DFT results

1. Sb8Te3 (R-3m): r2SCAN+D4 enthalpy of formation -0.03 eV/atom
2. MoIn18N20 (Pmn21): r2SCAN meta-GGA enthalpy of formation -0.09 eV/atom
3. PbPd5 (P-3m1): r2SCAN meta-GGA B0 158 GPa
4. GaCuSiTe4 (I-4): r2SCAN meta-GGA ε_elec from r2SCAN 11.25
5. Pt8Fe (I4/mmm): r2SCAN meta-GGA B0 261 GPa
6. CoCaSi2 (Cmcm), (1 1 0) face, NM calculation: r2SCAN meta-GGA specific surface energy 1.17 J m⁻²
7. Al2Ru3Si3 (P-4n2): HSE06 hybrid DFT calculated band gap Eg 0.86 eV
8. n = 3 Ruddlesden-Popper Ti3Ca4O10: r2SCAN meta-GGA mass density 3.88 g/cm^3, energy relative to the most stable decomposition products 7 meV per atom, cohesive energy Ec 6.40 eV/atom
9. MgAu2HfO4 (P2/c): r2SCAN meta-GGA enthalpy of formation -2.14 eV/atom
10. Re2W3Ta3C5N3 (Pmm2), H_{i} defect: r2SCAN meta-GGA binding energy of an extra hydrogen atom to the host lattice -1.04 eV, relaxation volume of one H interstitial 2.6 Å3, M_tot(host cell + one H atom) − M_tot(host cell) 0.00 Bohr magnetons
11. LuCsO2 (P63/mmc): r2SCAN meta-GGA enthalpy of formation -2.86 eV/atom
12. BiK2SbTe4 (R-3m), V_{Sb} (q = 0) defect, Sb-rich limit: r2SCAN meta-GGA formation enthalpy 2.09 eV
13. trirutile Al2TeO6: HSE06 hybrid DFT calculated lowest direct bandgap 4.29 eV, calculated Eg (with SOC) 4.30 eV
14. copper(II) oxide (P42/mmc): r2SCAN meta-GGA B0 167 GPa
15. Pt3IrW2V2 (I-4m2), (1 1 4) face: r2SCAN meta-GGA specific surface energy 2.56 J m⁻²
16. In4Sn3O12 (P-1): G0W0@r2SCAN (with r2SCAN's spin-orbit coupling added) calculated spin-orbit-corrected G0W0 minimum direct gap 3.10 eV, calculated energy of the minimum direct gap above Eg in G₀W₀ with SO coupling 0.03 eV
17. InNHF (P21): HSE06+D3 cell volume per atom 10.9 Å³ per atom
18. ZnCaO2 (R-3m): HSEsol total magnetic moment per atom 0.00 Bohr magnetons per atom
19. CsTi2OTe2 (P4/mmm): r2SCAN+rVV10 calculated band gap Eg 0.00 eV
20. AlVO3 (R-3): r2SCAN+U Gibbs free energy of OH adsorption -0.19 eV, O₂ evolution overvoltage 1.59 V, ΔG(OH* → O*) 0.23 eV
21. DyRbSe2 (R-3m): r2SCAN+rVV10 mass density 5.62 g/cm^3, energy relative to the most stable decomposition products -192 meV per atom
22. Lu2Si3O3N4 (P-421m): PBEsol, at the ground state's structure predicted Ce³⁺ 5d level position below the host CBM 0.33 eV
23. Sn4RhTh4 (P-43m): r2SCAN meta-GGA mass density 8.98 g/cm^3, energy relative to the most stable decomposition products 113 meV per atom, cohesive energy Ec 5.34 eV/atom, density of states at the Fermi level 0.75 per eV per atom
24. BaNi2Co2O8 (P2/m): r2SCAN+U+rVV10 total magnetic moment per atom 0.00 Bohr magnetons per atom